r2SCAN run on NbCoRh₂ (space group No. 123) finished: average Bader volume of Nb = 12.1 Å³, average Bader volume of Co = 11.5 Å³, average Bader volume of Rh = 15.9 Å³
r2SCAN+rVV10 run on PdPtBi₄ (space group No. 14) finished: average Bader volume of Pd = 20.9 Å³, average Bader volume of Pt = 24.0 Å³, average Bader volume of Bi = 27.0 Å³
r2SCAN run on Ba₃Pt₈Au (space group No. 160) finished: average Bader volume of Ba = 20.9 Å³, average Bader volume of Pt = 19.8 Å³, average Bader volume of Au = 21.6 Å³
r2SCAN run on In₄Sn₃O₁₂ (space group No. 1) finished: average Bader volume of In = 11.7 Å³, average Bader volume of Sn = 10.2 Å³, average Bader volume of O = 12.8 Å³
r2SCAN run on Zr₅Mn₄Pd (space group No. 123) finished: average Bader volume of Zr = 17.3 Å³, average Bader volume of Mn = 20.1 Å³, average Bader volume of Pd = 22.0 Å³
r2SCAN+U run on LiTl₂PuBr₆ (space group No. 14) finished: average Bader volume of Li = 4.1 Å³, average Bader volume of Tl = 32.8 Å³, average Bader volume of Pu = 21.2 Å³, average Bader volume of Br = 39.0 Å³
r2SCAN+rVV10 run on InSb2Se (space group P21/m) finished: average Bader volume of In = 21.6 Å³, average Bader volume of Sb = 30.7 Å³, average Bader volume of Se = 31.2 Å³
r2SCAN run on Ca₂MnPd₃As₄ (space group No. 115) finished: average Bader volume of Ca = 14.0 Å³, average Bader volume of Mn = 13.6 Å³, average Bader volume of Pd = 20.6 Å³, average Bader volume of As = 21.9 Å³
r2SCAN run on La₂PtZn₃Ge₄ (space group No. 115) finished: average Bader volume of La = 22.3 Å³, average Bader volume of Pt = 23.3 Å³, average Bader volume of Zn = 15.1 Å³, average Bader volume of Ge = 20.6 Å³
r2SCAN+rVV10 run on C₁₂H₉Cl₅FeN₃P₃ (space group No. 11) finished: average Bader volume of Fe = 10.2 Å³, average Bader volume of C = 11.4 Å³, average Bader volume of P = 4.5 Å³, average Bader volume of N = 19.2 Å³, average Bader volume of H = 6.1 Å³, average Bader volume of Cl = 32.5 Å³
r2SCAN+U run on CaFeZrNbO7 (space group C2/c) finished: average Bader volume of Ca = 11.6 Å³, average Bader volume of Fe = 8.2 Å³, average Bader volume of Zr = 10.2 Å³, average Bader volume of Nb = 8.8 Å³, average Bader volume of O = 13.3 Å³
r2SCAN run on HfFeRuAl (space group F-43m) finished: average Bader volume of Hf = 12.6 Å³, average Bader volume of Fe = 15.5 Å³, average Bader volume of Ru = 22.9 Å³, average Bader volume of Al = 7.9 Å³
r2SCAN run on Hf₂TiNi₂Rh₂As₄ (space group No. 6) finished: average Bader volume of Hf = 13.1 Å³, average Bader volume of Ti = 10.4 Å³, average Bader volume of Ni = 12.6 Å³, average Bader volume of Rh = 18.2 Å³, average Bader volume of As = 19.7 Å³
r2SCAN run on B2 LuIr (space group No. 221) finished: average Bader volume of Lu = 12.9 Å³, average Bader volume of Ir = 24.2 Å³
r2SCAN+rVV10 run on C₁₂H₁₂Br₂CuN₂O₃ (space group No. 2) finished: average Bader volume of N = 12.3 Å³, average Bader volume of H = 5.3 Å³, average Bader volume of Cu = 12.1 Å³, average Bader volume of C = 9.2 Å³, average Bader volume of O = 16.0 Å³, average Bader volume of Br = 31.6 Å³
r2SCAN run on Ti₃Al (space group No. 59) finished: average Bader volume of Ti = 14.9 Å³, average Bader volume of Al = 22.2 Å³
r2SCAN run on Y₂CuSi (space group No. 38) finished: average Bader volume of Y = 17.3 Å³, average Bader volume of Cu = 25.3 Å³, average Bader volume of Si = 28.9 Å³
r2SCAN run on Cr₂Ni₉Sn (space group No. 123) finished: average Bader volume of Cr = 9.8 Å³, average Bader volume of Ni = 11.6 Å³, average Bader volume of Sn = 14.5 Å³
r2SCAN run on YScIrCu (space group No. 216) finished: average Bader volume of Y = 14.1 Å³, average Bader volume of Sc = 11.2 Å³, average Bader volume of Ir = 29.7 Å³, average Bader volume of Cu = 19.1 Å³
r2SCAN run on Ni2In-type CaH₂ (space group No. 194) finished: average Bader volume of Ca = 13.0 Å³, average Bader volume of H = 10.1 Å³
r2SCAN+rVV10 run on KCaTbBr₆ (space group No. 163) finished: average Bader volume of K = 22.2 Å³, average Bader volume of Ca = 13.7 Å³, average Bader volume of Tb = 16.4 Å³, average Bader volume of Br = 43.2 Å³
r2SCAN run on fcc Nd (space group Fm-3m) finished: average Bader volume of Nd = 35.3 Å³
r2SCAN run on Mg₂Ga₄Al (space group No. 139) finished: average Bader volume of Mg = 6.4 Å³, average Bader volume of Ga = 24.5 Å³, average Bader volume of Al = 20.0 Å³
r2SCAN+rVV10 run on C₂₂H₁₆N₂O₁₂ (space group No. 2) finished: average Bader volume of C = 8.9 Å³, average Bader volume of H = 3.8 Å³, average Bader volume of O = 15.9 Å³, average Bader volume of N = 12.4 Å³
r2SCAN+U run on CaNiCoF6 (space group P42nm) finished: average Bader volume of Ca = 11.5 Å³, average Bader volume of Ni = 9.1 Å³, average Bader volume of Co = 9.5 Å³, average Bader volume of F = 14.2 Å³
r2SCAN run on Ti₈Pt₇Al₁₅ (space group No. 44) finished: average Bader volume of Ti = 11.6 Å³, average Bader volume of Pt = 34.0 Å³, average Bader volume of Al = 8.7 Å³
r2SCAN+rVV10 run on CaLaY2Sb4 (space group P2/m) finished: average Bader volume of Ca = 15.1 Å³, average Bader volume of La = 23.9 Å³, average Bader volume of Y = 17.1 Å³, average Bader volume of Sb = 44.8 Å³
r2SCAN run on CaMg₉Zn₂ (space group No. 141) finished: average Bader volume of Ca = 18.4 Å³, average Bader volume of Mg = 13.9 Å³, average Bader volume of Zn = 55.9 Å³
r2SCAN run on NaDyS₂ (space group No. 166) finished: average Bader volume of Na = 9.3 Å³, average Bader volume of Dy = 15.5 Å³, average Bader volume of S = 32.7 Å³
r2SCAN run on NbPt₁₂Zn₃ (space group No. 123) finished: average Bader volume of Nb = 11.2 Å³, average Bader volume of Pt = 16.6 Å³, average Bader volume of Zn = 9.9 Å³
r2SCAN run on InZr₂(PO₄)₃ (space group No. 167) finished: average Bader volume of In = 30.5 Å³, average Bader volume of Zr = 10.0 Å³, average Bader volume of P = 2.8 Å³, average Bader volume of O = 16.9 Å³
r2SCAN+rVV10 run on C₁₅H₁₂N₂O₃ (space group No. 4) finished: average Bader volume of C = 9.7 Å³, average Bader volume of H = 6.3 Å³, average Bader volume of O = 15.3 Å³, average Bader volume of N = 21.9 Å³